First-principles data

r²SCAN+rVV10 run on monoclinic tantalum ditelluride (C2/m), non-spin-polarized finished: ΔEf = -0.43 eV per atom
r²SCAN+rVV10 run on YC3N5 (Cm) finished: ΔEf = -0.44 eV per atom
r²SCAN run on HfNi2N (P4/nmm) finished: ΔEf = -0.51 eV per atom
r²SCAN run on Fe6Al9Ge (P4mm) finished: ΔEf = -0.18 eV per atom
r²SCAN+rVV10 run on BiCuVO4(O2) (P2_1/c) finished: ΔEf = -1.46 eV per atom
r²SCAN run on WGaSi (Cmce) finished: ΔEf = -0.01 eV per atom
r²SCAN run on ScMgNi5 (R3) finished: ΔEf = -0.30 eV per atom
r²SCAN+rVV10 run on V2Au3P3 (C2/m) finished: ΔEf = -0.43 eV per atom